Computed values

| Formula | Symmetry | System | Method | Remark | E_surf [J/m^2] |
|---|---|---|---|---|---|
| NaKS2O7 | P-1 | (01-1) slab | r²SCAN+rVV10 | - | 0.32 |
| Al2CdAu7 | I4/mmm | (110) slab | DFT (r2SCAN) | - | 0.88 |
| ZnSnAsP | I212121 | (110) surface | r²SCAN+rVV10 | - | 0.87 |
| C14 Mn2Ti | - | (11-20) slab | DFT (r2SCAN) | - | 2.05 |
| orthorhombic Ni2Ge | - | (210) slab, without spin polarization | DFT (r2SCAN) | - | 1.46 |
| Sc3Fe7B2 | R-3m | (02-21) surface | DFT (r2SCAN) | - | 2.34 |
| C4N4Te | P212121 | (013) slab | r²SCAN+rVV10 | - | 0.19 |
| GeSi7 | P-43m | (100) slab | r²SCAN+rVV10 | may be polar | 1.54 |
| L12 Rh3Ta | - | (221) slab | DFT (r2SCAN) | - | 2.83 |
| InPt | C2/m | (40-1) slab | DFT (r2SCAN) | - | 1.15 |
| C16H12N2ClF | P-1 | (001) slab | r²SCAN+rVV10 | - | 0.12 |
| scheelite-type SrMoO4 | I41/a | (001) surface | DFT (r2SCAN) | - | 0.52 |
| TiCuSi | Pnma | (101) surface | DFT (r2SCAN) | - | 2.14 |
| GaCo2Fe8 | C2/m | (40-1) slab | DFT (r2SCAN) | - | 2.46 |
| Ga6Cr2Hf3 | Pmmn | (110) slab | DFT (r2SCAN) | - | 1.67 |
| NbRuO4 | I41md | (110) slab | DFT (r2SCAN) | - | 1.38 |
| MgNa2Br4 | Cmmm | (201) slab | DFT (r2SCAN) | - | 0.15 |
| MnCa5O6 | C2/m | (101) slab | DFT (r2SCAN) | - | 0.76 |
| Ni2O5S | C2/m | (10-1) slab | r²SCAN+U | - | 0.66 |
| PaLi3S4 | P2/c | (110) slab | DFT (r2SCAN) | - | 0.44 |
| RhMn2 | I4/mmm | (001) slab | DFT (r2SCAN) | - | 1.56 |
| Ho2Th | Immm | (130) surface | DFT (r2SCAN) | - | 1.08 |
| LiSi2P3 | Cc | (101) surface | DFT (r2SCAN) | - | 0.80 |
| AlAgTeSe | Cc | (11-1) slab | DFT (r2SCAN) | - | 0.34 |